Computed values

SevenNet-0+D3(BJ) (machine-learned potential) run on demicheleite-(Cl) (bismuth sulfide chloride), neutral S monovacancy (V(S)), 24-site supercell, all Δμ = 0 relative to the elemental phases finished: E_f = 1.7 eV
DFT-LDA run on W4GeSi7 [Amm2], neutral interstitial H (H(i)), 36-site supercell, all Δμ = 0 relative to the elemental phases (remark: doubtful: it includes the strain energy of another functional's geometry) finished: E_f = 1.0 eV
PET-OMAD-S (machine-learned potential) run on Al12MoWTi2 [I4/mmm], neutral antisite Mo on the Ti sublattice (Mo(Ti)), 32-site supercell, all Δμ = 0 relative to the elemental phases finished: E_f = 0.4 eV
rSCAN run on MoRuN2 [P63/mmc], neutral Ru vacancy, 32-atom cell, from the pure elements (remark: doubtful: it includes the strain energy of another functional's geometry) finished: E_f = -2.7 eV